r2SCAN meta-GGA run on Sc2SSe2 in Immm, at 3 GPa finished: V/N = 22 Å³/atom
r2SCAN meta-GGA run on CaLiYIn in F-43m finished: electronic DOS in a window of about ±0.2 eV centered on the Fermi energy = 0.571 states/eV per atom, Fermi-surface average of v_F = 4.005 10⁵ m/s